Q: What does a collision-limit estimate on r2SCAN-D4//PBE0-D3(BJ) give for the gas-phase reaction InMe3(OMe2) → InMe3 + Me2O (remark: not checked against measurements)?
A: The log10(k∞,max/s⁻¹) at 200 °C is 12.1 and the log10(k∞,max/s⁻¹) at 300 °C is 13.0.

Q: What does a collision-limit estimate on ωB97M(2)//PBE0-D3(BJ) give for the gas-phase reaction Cr(C2Me2)(CO)5 → Cr(C2Me2)(CO)4 + CO (C2Me2: 2-butyne) (remark: not checked against measurements)?
A: The log10(k∞,max/s⁻¹) at 200 °C is 9.4, the log10(k∞,max/s⁻¹) at 300 °C is 10.8 and the log10(k∞,max/s⁻¹) at 400 °C is 11.7.

Task: estimate the a collision-limit estimate on ωB97M-V//PBE0-D3(BJ) result for the gas-phase reaction B(OH) → B + OH (remark: not checked against measurements).
Answer: log10(k∞,max/s⁻¹) at 200 °C -57.2, log10(k∞,max/s⁻¹) at 300 °C -44.4 and log10(k∞,max/s⁻¹) at 400 °C -35.3

Q: What does a collision-limit estimate on PBE0-D3(BJ) give for the gas-phase reaction GaH2(NEtMe) → GaH2 + NEtMe (remark: not checked against measurements)?
A: The log10(k∞,max/s⁻¹) at 200 °C is -16.5, the log10(k∞,max/s⁻¹) at 300 °C is -10.4 and the log10(k∞,max/s⁻¹) at 400 °C is -6.1.

Q: What does a collision-limit estimate on PBE0-D3(BJ) give for the gas-phase reaction BH2(iBu) → BH2 + iBu (remark: not checked against measurements)?
A: The log10(k∞,max/s⁻¹) at 200 °C is -27.8, the log10(k∞,max/s⁻¹) at 300 °C is -19.7 and the log10(k∞,max/s⁻¹) at 400 °C is -14.0.

Q: What does a collision-limit estimate on r2SCAN-D4//PBE0-D3(BJ) give for the gas-phase reaction Mo(NtBu)2(StBu)2 → Mo(NtBu)2(StBu) + StBu (remark: not checked against measurements)?
A: The log10(k∞,max/s⁻¹) at 200 °C is -16.1, the log10(k∞,max/s⁻¹) at 300 °C is -9.6 and the log10(k∞,max/s⁻¹) at 400 °C is -5.0.

Q: What does a collision-limit estimate on ωB97M-V//PBE0-D3(BJ) give for the gas-phase reaction [NiBr2]2 → 2 NiBr2 (remark: not checked against measurements; spin-contaminated; a ground state's spin is unsure)?
A: The log10(k∞,max/s⁻¹) at 200 °C is 3.0, the log10(k∞,max/s⁻¹) at 300 °C is 5.4 and the log10(k∞,max/s⁻¹) at 400 °C is 7.2.

Q: What does a collision-limit estimate on ωB97M(2)//PBE0-D3(BJ) give for the gas-phase reaction NbI3 → NbI2 + I (remark: not checked against measurements)?
A: The log10(k∞,max/s⁻¹) at 200 °C is -15.4, the log10(k∞,max/s⁻¹) at 300 °C is -9.9 and the log10(k∞,max/s⁻¹) at 400 °C is -6.0.

Task: estimate the a collision-limit estimate on r2SCAN-D4//PBE0-D3(BJ) result for the gas-phase reaction [Nb(OEt)5]2 → 2 Nb(OEt)5 (remark: not checked against measurements).
Answer: log10(k∞,max/s⁻¹) at 200 °C 7.4, log10(k∞,max/s⁻¹) at 300 °C 9.9 and log10(k∞,max/s⁻¹) at 400 °C 11.7

Task: estimate the a collision-limit estimate on ωB97M-V//PBE0-D3(BJ) result for the gas-phase reaction MoCpMe(CO)3 → MoCp(CO)3 + Me (remark: not checked against measurements).
Answer: log10(k∞,max/s⁻¹) at 200 °C -2.4, log10(k∞,max/s⁻¹) at 300 °C 1.2 and log10(k∞,max/s⁻¹) at 400 °C 3.8

Task: estimate the a collision-limit estimate on ωB97M-V//PBE0-D3(BJ) result for the gas-phase reaction Fe(cod)(CO)3 → Fe(CO)3 + cod (cod: 1,5-cyclooctadiene) (remark: not checked against measurements; unsure, as CCSD(T) disagrees).
Answer: log10(k∞,max/s⁻¹) at 200 °C 1.1, log10(k∞,max/s⁻¹) at 300 °C 4.7 and log10(k∞,max/s⁻¹) at 400 °C 7.1

Q: What does a collision-limit estimate on r2SCAN-D4//PBE0-D3(BJ) give for the gas-phase reaction VBr4 → VBr3 + Br (remark: not checked against measurements; the program warned about an electronic state)?
A: The log10(k∞,max/s⁻¹) at 200 °C is -13.0, the log10(k∞,max/s⁻¹) at 300 °C is -7.7 and the log10(k∞,max/s⁻¹) at 400 °C is -4.0.

Task: estimate the a collision-limit estimate on ωB97M-V//PBE0-D3(BJ) result for the gas-phase reaction ZnMe(OH) → ZnMe + OH (remark: not checked against measurements).
Answer: log10(k∞,max/s⁻¹) at 200 °C -30.1, log10(k∞,max/s⁻¹) at 300 °C -21.9 and log10(k∞,max/s⁻¹) at 400 °C -16.2

Task: estimate the a collision-limit estimate on ωB97M-V//PBE0-D3(BJ) result for the gas-phase reaction InHEt2 → InHEt + Et (remark: not checked against measurements).
Answer: log10(k∞,max/s⁻¹) at 200 °C -7.4, log10(k∞,max/s⁻¹) at 300 °C -2.6 and log10(k∞,max/s⁻¹) at 400 °C 0.7

Task: estimate the a collision-limit estimate on r2SCAN-D4//PBE0-D3(BJ) result for the gas-phase reaction PMe2(NMe2) → PMe2 + NMe2 (remark: not checked against measurements).
Answer: log10(k∞,max/s⁻¹) at 200 °C -8.9, log10(k∞,max/s⁻¹) at 300 °C -4.0 and log10(k∞,max/s⁻¹) at 400 °C -0.5

Q: What does a collision-limit estimate on r2SCAN-D4//PBE0-D3(BJ) give for the gas-phase reaction AgCl(NCMe) → AgCl + MeCN (NCMe: acetonitrile) (remark: not checked against measurements)?
A: The log10(k∞,max/s⁻¹) at 200 °C is 3.2, the log10(k∞,max/s⁻¹) at 300 °C is 5.6 and the log10(k∞,max/s⁻¹) at 400 °C is 7.4.

Q: What does a collision-limit estimate on ωB97M(2)//PBE0-D3(BJ) give for the gas-phase reaction TaO(OH)3 → TaO(OH)2 + OH (remark: not checked against measurements)?
A: The log10(k∞,max/s⁻¹) at 200 °C is -39.5, the log10(k∞,max/s⁻¹) at 300 °C is -29.4 and the log10(k∞,max/s⁻¹) at 400 °C is -22.3.

Task: estimate the a collision-limit estimate on CCSD(T)//PBE0-D3(BJ) result for the gas-phase reaction InMe2(Me-amd) → InMe2 + Me-amd (Me-amd: N,N'-dimethylacetamidinato) (remark: not checked against measurements; the program warned about an electronic state).
Answer: log10(k∞,max/s⁻¹) at 200 °C -21.8, log10(k∞,max/s⁻¹) at 300 °C -14.5 and log10(k∞,max/s⁻¹) at 400 °C -9.4

Task: estimate the a collision-limit estimate on CCSD(T)//PBE0-D3(BJ) result for the gas-phase reaction [Ti(NH2)4]2 → 2 Ti(NH2)4 (remark: not checked against measurements).
Answer: log10(k∞,max/s⁻¹) at 200 °C 7.3, log10(k∞,max/s⁻¹) at 300 °C 9.8 and log10(k∞,max/s⁻¹) at 400 °C 11.5

Task: estimate the a collision-limit estimate on r2SCAN-D4//PBE0-D3(BJ) result for the gas-phase reaction Se(iBu)2 → Se(iBu) + iBu (remark: not checked against measurements).
Answer: log10(k∞,max/s⁻¹) at 200 °C -6.9, log10(k∞,max/s⁻¹) at 300 °C -2.0 and log10(k∞,max/s⁻¹) at 400 °C 1.4

Q: What does a collision-limit estimate on r2SCAN-D4//PBE0-D3(BJ) give for the gas-phase reaction W(NMe2)5 → W(NMe2)4 + NMe2 (remark: not checked against measurements)?
A: The log10(k∞,max/s⁻¹) at 200 °C is -1.4, the log10(k∞,max/s⁻¹) at 300 °C is 2.3 and the log10(k∞,max/s⁻¹) at 400 °C is 4.8.

Q: What does a collision-limit estimate on ωB97M-V//PBE0-D3(BJ) give for the gas-phase reaction ZnF2 → ZnF + F (remark: not checked against measurements)?
A: The log10(k∞,max/s⁻¹) at 200 °C is -37.8, the log10(k∞,max/s⁻¹) at 300 °C is -28.2 and the log10(k∞,max/s⁻¹) at 400 °C is -21.4.

Q: What does a collision-limit estimate on ωB97M(2)//PBE0-D3(BJ) give for the gas-phase reaction TaO(NMe2)3 → TaO(NMe2)2 + NMe2 (remark: not checked against measurements)?
A: The log10(k∞,max/s⁻¹) at 200 °C is -22.7, the log10(k∞,max/s⁻¹) at 300 °C is -15.2 and the log10(k∞,max/s⁻¹) at 400 °C is -10.0.

Q: What does a collision-limit estimate on PBE0-D3(BJ) give for the gas-phase reaction AsH2(NiPr2) → AsH2 + NiPr2 (remark: not checked against measurements)?
A: The log10(k∞,max/s⁻¹) at 200 °C is -3.5, the log10(k∞,max/s⁻¹) at 300 °C is 0.4 and the log10(k∞,max/s⁻¹) at 400 °C is 3.1.

Q: What does a collision-limit estimate on PBE0-D3(BJ) give for the gas-phase reaction Mo(NEtMe)6 → Mo(NEtMe)5 + NEtMe (remark: not checked against measurements; the functionals disagree widely)?
A: The log10(k∞,max/s⁻¹) at 200 °C is 9.9 and the log10(k∞,max/s⁻¹) at 300 °C is 12.0.

Q: What does a collision-limit estimate on r2SCAN-D4//PBE0-D3(BJ) give for the gas-phase reaction GeH2(NMe2)2 → GeH2(NMe2) + NMe2 (remark: not checked against measurements)?
A: The log10(k∞,max/s⁻¹) at 200 °C is -8.2, the log10(k∞,max/s⁻¹) at 300 °C is -3.2 and the log10(k∞,max/s⁻¹) at 400 °C is 0.2.

Task: estimate the a collision-limit estimate on ωB97M(2)//PBE0-D3(BJ) result for the gas-phase reaction B(CF3)Cl2 → BCl2 + CF3 (remark: not checked against measurements).
Answer: log10(k∞,max/s⁻¹) at 200 °C -28.0, log10(k∞,max/s⁻¹) at 300 °C -19.9 and log10(k∞,max/s⁻¹) at 400 °C -14.2

Q: What does a collision-limit estimate on PBE0-D3(BJ) give for the gas-phase reaction Rh(thd)(CO)2 → Rh(CO)2 + thd (thd: 2,2,6,6-tetramethyl-3,5-heptanedionato) (remark: not checked against measurements)?
A: The log10(k∞,max/s⁻¹) at 200 °C is -22.4, the log10(k∞,max/s⁻¹) at 300 °C is -14.5 and the log10(k∞,max/s⁻¹) at 400 °C is -9.0.

Q: What does a collision-limit estimate on r2SCAN-D4//PBE0-D3(BJ) give for the gas-phase reaction GaF(OH)2 → Ga(OH)2 + F (remark: not checked against measurements)?
A: The log10(k∞,max/s⁻¹) at 200 °C is -39.0, the log10(k∞,max/s⁻¹) at 300 °C is -29.3 and the log10(k∞,max/s⁻¹) at 400 °C is -22.4.

Q: What does a collision-limit estimate on CCSD(T)//PBE0-D3(BJ) give for the gas-phase reaction [BH2(vinyl)]2 → 2 BH2(vinyl) (remark: not checked against measurements)?
A: The log10(k∞,max/s⁻¹) at 200 °C is 6.4, the log10(k∞,max/s⁻¹) at 300 °C is 8.6 and the log10(k∞,max/s⁻¹) at 400 °C is 10.3.

Task: estimate the a collision-limit estimate on ωB97M-V//PBE0-D3(BJ) result for the gas-phase reaction Zn(OtBu)2 → Zn(OtBu) + OtBu (remark: not checked against measurements).
Answer: log10(k∞,max/s⁻¹) at 200 °C -19.9, log10(k∞,max/s⁻¹) at 300 °C -12.9 and log10(k∞,max/s⁻¹) at 400 °C -8.0

Q: What does a collision-limit estimate on ωB97M-V//PBE0-D3(BJ) give for the gas-phase reaction SbEt → Sb + Et (remark: not checked against measurements)?
A: The log10(k∞,max/s⁻¹) at 200 °C is -4.5, the log10(k∞,max/s⁻¹) at 300 °C is -0.8 and the log10(k∞,max/s⁻¹) at 400 °C is 1.7.